Q: What does LAK ΔSCF on r²SCAN geometries give for a Ru atom (bonded to 11 Ru at 2.55 to 2.75 Å; 2.6 Å from the defect's centre; 2.1 Å into the electrode from the electrode's outer plane) at a Ru vacancy (4.2 Å into the electrode from the electrode's outer plane) in a stack of amorphous SiO$_2$ sandwiched between Ru(0001) electrodes with 1.1 additional O atoms/nm² (remark: atoms' shifts narrowly missed their lab check; one small model of the interface)?
A: The core-level Ru 3d binding-energy shift (relative to the same atom without the defect) is -0.16 eV.

Q: What does PBEsol ΔSCF on r²SCAN geometries give for interstitial Ru in alpha-Al2O3 in R-3c (charge +2, atom: Ru with 6 O at 2.05 Å and 2 Al at 2.27 Å, part of the defect) (remark: such values missed their lab check, which had only other elements)?
A: The core-level Ru 3d binding-energy shift (relative to Ru on Al's site at charge -1) is 2.55 eV.